First-principles data

Formula; Space group; Case; Theory; Remark; ΔEf [eV]
Sc3Ru2In3; P31m; neutral Sc-on-In antisite, 24-atom cell, from the pure elements; HSE06; doubtful: it includes the strain energy of another functional's geometry; -0.2